Computed values

| Compound | Space group | Case | Method | Remark | Result |
|---|---|---|---|---|---|
| niocalite Ca7NbSi4O17F | - | - | r²SCAN | signs depend on the cell's orientation | ions' part of the Pockels coefficient (r51) 1.06 pm/V; ions' part of the Pockels coefficient (r11) -0.84 pm/V; ions' part of the Pockels coefficient (r31) -0.58 pm/V; ions' part of the Pockels coefficient (r53) -0.25 pm/V; ions' part of the Pockels coefficient (r21) -0.19 pm/V; ions' part of the Pockels coefficient (r23) -0.31 pm/V |
| Ba5In4Te4S7 | Imm2 | - | r2SCAN+rVV10 | - | spontaneous polarisation 18.2 μC/cm²; switching barrier upper bound 141 meV/atom; polar well depth upper bound 141 meV/atom; ideal switching field upper bound 64.7 MV/cm; non-polar reference's energy above the crystal 141 meV/atom |
| CuSbO3F | P-1, triclinic | 600 K | r²SCAN | - | frequency below which heat is carried in 100 nm grains (50%) 69 cm-1; frequency below which heat is carried in 100 nm grains (90%) 278 cm-1 |
| Y2ScIn3Te6 | C2/m | electrons | r2SCAN+SOC | The undoped crystal's own electrons and holes change the coefficient by 10 μV/K or more up to 10²⁰ per cm³ at 300 K, up to 10²¹ at 600 K and up to 10²¹ at 900 K, and the second set's often at heavier doping and lower temperature too. Those values hang on the overlap, and on giving electrons and holes the same relaxation time. r2SCAN can close a real gap. HSE06 gives these bands no gap | highest power factor over relaxation time (300 K) 16 ×10¹⁰ W/(m K² s); highest power factor over relaxation time (600 K) 24 ×10¹⁰ W/(m K² s); highest power factor over relaxation time (900 K) 30 ×10¹⁰ W/(m K² s) |
| Zn2Ge2As3P | C2 | - | r²SCAN | - | largest longitudinal e 0.16 C/m²; largest longitudinal d 1.2 pC/N; largest shear d 2.7 pC/N; size of hydrostatic d 0.5 pC/N; largest longitudinal g 9.9 mV m/N; largest thickness coupling k2 0.1 % |
| B6As | R-3m | - | r²SCAN | - | band edge's slope at 300 K (conduction edge at a fixed lattice) -0.12 meV/K; band edge's zero point shift (conduction edge at a fixed lattice) -69 meV; band edge's shift at 300 K (conduction edge at a fixed lattice) -86 meV |
| SnV4O12 | C2 | - | r²SCAN | - | largest shear thickness coupling k2 4.9 %; largest clamped film e31f 0.46 C/m²; largest harvesting figure 3.1 GPa |
| Ta3S2 | Aem2, orthorhombic | electron transport | HSE06+SOC | - | Seebeck coefficient at 900 K (doping 1e+18 per cm³) 7 μV/K; Seebeck coefficient at 900 K (doping 1e+19 per cm³) 4 μV/K; Seebeck coefficient at 900 K (doping 1e+20 per cm³) -24 μV/K; Seebeck coefficient at 900 K (doping 1e+21 per cm³) -50 μV/K |